Simulation summary

Q: What does rev-vdW-DF2 give for CHCHC adsorbed on Rh(111) already carrying 4.0 I adatoms per square nanometre (1.01 nm² cell)?
A: The net atoms-in-molecules (AIM) charge of the adsorbate is -0.48 e, the adsorption-induced work function change is -0.08 eV and the highest harmonic vibrational frequency of the adsorbate is 3013 cm-1.

Q: What does r2SCAN+rVV10 give for hexafluorobutadiene adsorbed on TiN(111), with a full layer of NH in the places of the next N (coverage 1.08 per nm², intact) (remark: an idealized termination)?
A: The net QTAIM charge of the adsorbate is -0.04 e and the work function change upon adsorption is 0.02 eV.

Task: estimate the rev-vdW-DF2 result for RuO4 adsorbed on Al-terminated RuAl(100) precovered with 6.5 CH3 per nm² (1.07 nm² cell) (remark: the surface itself rearranges; the layer rearranges into a higher form than its reference, and a lower one may exist).
Answer: net atoms-in-molecules (AIM) charge of the adsorbate -5.11 e, adsorption-induced work function change -0.16 eV and highest harmonic vibrational frequency of the adsorbate 561 cm-1

Task: estimate the rev-vdW-DF2 result for CHCHCHC adsorbate on Ru/Si-terminated RuSi(110) in the CsCl structure.
Answer: net atoms-in-molecules (AIM) charge of the adsorbate -1.88 e, adsorption-induced work function shift Δφ for a surface area of 0.97 nm² per adsorbate -0.52 eV and highest harmonic vibrational frequency of the adsorbate 3029 cm-1

Q: What does r2SCAN+rVV10 give for CF$_4$(ads) on bare monoclinic-phase HfO$_2$(-111) (coverage 0.76 per nm², intact)?
A: The net QTAIM charge of the adsorbate is -0.02 e and the adsorption-induced change in vacuum level, ΔE$_{vac}$ is -0.27 eV.

Task: estimate the r2SCAN+rVV10 result for cyclohexene adsorbed on α-cristobalite SiO2(101) with 4.9 single silanols per nm² (coverage 0.61 per nm², intact).
Answer: net QTAIM charge of the adsorbate 0.05 e and adsorption-induced change in vacuum level, ΔE$_{vac}$ -0.22 eV

Task: estimate the rev-vdW-DF2 result for NH adsorbed on the Ir(111) surface with 5.8 preadsorbed NH per nm² (1.03 nm² cell).
Answer: net atoms-in-molecules (AIM) charge of the adsorbate -0.56 e, adsorption-induced work function change -0.32 eV and highest harmonic vibrational frequency of the adsorbate 3349 cm-1

Task: estimate the r2SCAN+rVV10 result for SiH3(NMe2) adsorbed on bare NiAl(110) (coverage 1.08 per nm², intact).
Answer: net QTAIM charge of the adsorbate -0.39 e and work function change upon adsorption -1.13 eV

Task: estimate the r2SCAN+rVV10 result for Ga(CH3)3* on clean In$_{0.5}$Ga$_{0.5}$As(110) (coverage 0.69 per nm², intact) (remark: the alloy is an ordered stand-in; at best metastable, as a reacted form is lower in r2SCAN+rVV10).
Answer: net QTAIM charge of the adsorbate -0.08 e and adsorption-induced change in vacuum level, ΔE$_{vac}$ -0.01 eV

Task: estimate the r2SCAN+rVV10 result for AlCl3 adsorbed on bare Pd(111) (coverage 0.95 per nm², intact).
Answer: net QTAIM charge of the adsorbate 0.23 e and work function change upon adsorption 0.21 eV

Task: estimate the r2SCAN+rVV10 result for Sb(SiMe3)3 adsorbed on bare Cu(111) (coverage 0.67 per nm², intact).
Answer: net QTAIM charge of the adsorbate 0.26 e and work function change upon adsorption -1.46 eV

Task: estimate the r2SCAN+rVV10 result for Ru(EtCp)2 adsorbed on 4H-SiC(0001), with one H on each top Si atom (coverage 1.02 per nm², intact).
Answer: net QTAIM charge of the adsorbate -0.02 e and adsorption-induced change in vacuum level, ΔE$_{vac}$ -0.09 eV

Q: What does r2SCAN+rVV10 give for TiCl$_4$ on GaN(10-10) with full OH coverage of the top Ga atoms and full H coverage of the top N atoms (one per atom) (coverage 1.01 per nm², intact)?
A: The net QTAIM charge of the adsorbate is -0.15 e and the adsorption-induced change in vacuum level, ΔE$_{vac}$ is 1.15 eV.

Q: What does rev-vdW-DF2 give for adsorbed cyclo-CH(O)CHCHCHCHCH on the (10-11) surface of ruthenium?
A: The net atoms-in-molecules (AIM) charge of the adsorbate is -0.91 e, the adsorption-induced work function shift Δφ for a surface area of 0.93 nm² per adsorbate is -0.93 eV and the highest harmonic vibrational frequency of the adsorbate is 3072 cm-1.

Q: What does r2SCAN+rVV10 give for GaCl3 adsorbed on bare Si(100), with buckled dimers (p(2×2)) (coverage 0.85 per nm², intact) (remark: partly dissociated, with a bond stretched by over 18%; at best metastable, as a reacted form is lower in r2SCAN+rVV10; some Bader basins are ill defined)?
A: The net QTAIM charge of the adsorbate is -0.95 e.

Q: What does r2SCAN+rVV10 give for NF$_3$ adsorbed on unsupported graphene (coverage 0.77 per nm², intact)?
A: The net QTAIM charge of the adsorbate is -0.01 e and the work function change upon adsorption is -0.07 eV.

Task: estimate the rev-vdW-DF2 result for cyclo[C(CC)CHCHCHCH] adsorbed on Mo(110).
Answer: net atoms-in-molecules (AIM) charge of the adsorbate -2.01 e, adsorption-induced work function shift Δφ for a surface area of 1.12 nm² per adsorbate -0.49 eV and highest harmonic vibrational frequency of the adsorbate 3087 cm-1

Task: estimate the rev-vdW-DF2 result for chain-C6 adsorbed on Si-terminated MnP-type RhSi(011) (axes b < a < c) (chain-C6: a chain of bare carbon atoms).
Answer: net atoms-in-molecules (AIM) charge of the adsorbate -2.50 e, adsorption-induced work function shift Δφ for a surface area of 1.58 nm² per adsorbate 0.24 eV and highest harmonic vibrational frequency of the adsorbate 2037 cm-1

Q: What does rev-vdW-DF2 give for CH2NC adsorbed on Si-terminated IrSi(011) (axes b < a < c)?
A: The net atoms-in-molecules (AIM) charge of the adsorbate is -0.84 e, the adsorption-induced work function shift Δφ for a surface area of 1.57 nm² per adsorbate is -0.04 eV and the highest harmonic vibrational frequency of the adsorbate is 3004 cm-1.

Q: What does rev-vdW-DF2 give for adsorbed cyclo-C(CHCH$_2$)CHCHCHCH on the (0001) surface of cobalt?
A: The net atoms-in-molecules (AIM) charge of the adsorbate is -0.75 e, the adsorption-induced work function shift Δφ for a surface area of 0.85 nm² per adsorbate is -1.20 eV and the highest harmonic vibrational frequency of the adsorbate is 3091 cm-1.

Task: estimate the r2SCAN+rVV10 result for adsorbed WF$_6$ on a hydroxylated rutile SnO$_2$(110) slab with 4.7 terminal OH and 4.7 bridging OH per square nanometre (coverage 0.78 per nm², intact).
Answer: net QTAIM charge of the adsorbate -0.25 e and adsorption-induced change in vacuum level, ΔE$_{vac}$ 0.82 eV

Task: estimate the rev-vdW-DF2 result for a cyclo[C(CH$_2$CH$_3$)(SiH)CHCHCHCH] adsorbate on Ni-terminated Ni$_2$Si(100) in the δ phase (setting with b < a < c).
Answer: net atoms-in-molecules (AIM) charge of the adsorbate 0.00 e, adsorption-induced work function shift Δφ for a surface area of 1.05 nm² per adsorbate -0.85 eV and highest harmonic vibrational frequency of the adsorbate 3094 cm-1

Task: estimate the r2SCAN+rVV10 result for Hf(NMe2)4 adsorbed on β-Si3N4(0001) with 6.0 NH2 and 6.0 NH per nm² (coverage 0.67 per nm², intact).
Answer: net QTAIM charge of the adsorbate 0.02 e and adsorption-induced change in vacuum level, ΔE$_{vac}$ -0.05 eV

Q: What does rev-vdW-DF2 give for the CN adsorbate on the Si/Ti-terminated Ti$_5$Si$_3$(0001) facet (remark: the program warned about an electronic state)?
A: The net atoms-in-molecules (AIM) charge of the adsorbate is -1.97 e, the adsorption-induced work function shift Δφ for a surface area of 1.44 nm² per adsorbate is 0.07 eV and the highest harmonic vibrational frequency of the adsorbate is 1295 cm-1.